Computed values

## rubidium tin bromide (RbSnBr$_{3}$) (Pm$\bar{3}$m), (111) in-plane biaxial strain of -1%
PBE0 results
theoretical lowest direct bandgap: 2.087 eV